Compound, Space group, System, Functional, Remark, Mean electron effective mass [electron masses], expt.
ZnCdCs2O3, #7, +1% equibiaxial strain in (100), PBEsol, -, 0.19, -
AgLiF4, #14, under uniaxial strain of +3% in the [100] direction, PBE+D3(BJ), doubtful, 3.39, -
cubic SrZrO3, Pm-3m, at 7.5 GPa, PW91, -, 0.49, -
baddeleyite-type titanium dioxide, -, at 16 GPa, LDA, -, 1.40, "TiO2 (anatase, I41/amd) at ambient pressure: electron mass = 1 m_e (smallest effective mass, slightly oxygen-deficient)"
ordered AlAs0.25Sb0.75, #160, "(0001) in-plane biaxial strain of +3%, no out-of-plane cell relaxation", PBEsol, doubtful: the gap is so narrow that the bands may be inverted, 0.07, -
Y3Sc2In3N8, Cm, -, r2SCAN, -, 0.42, -
AlB2N3, #8, -2.4% equibiaxial strain in (001), rev-vdW-DF2, -, 0.89, -
ordered In0.75Ga0.25Te0.5Se0.5, #156, under uniaxial strain of -1% in the [1-100] direction, r2SCAN+D3(BJ), -, 0.11, -
ordered In0.5Ga0.5N, #156, -, revPBE, -, 0.06, -
B2NAs, P-6m2, on the lattice of B2NP, mBJ, -, 0.07, -
rock-salt rubidium iodide, -, -, r2SCAN, -, 0.35, "electron mass = 0.72 m_e (polaron mass, cyclotron resonance)"
ordered Al0.5In0.5N, #8, +1.5% equibiaxial strain in (001), vdW-DF2, -, 0.18, -
AlInO3, #194, at 3 GPa, PBEsol, -, 0.27, -
Sr3SeTe2, #187, -, TASK, -, 0.51, -
ordered SrHf0.5Ti0.5O3, #123, under uniaxial strain of +3% in the [100] direction, PBE, -, 0.63, -
ordered GaP0.4As0.4Sb0.2, #8, -, PBEsol+D3(BJ), -, 0.05, -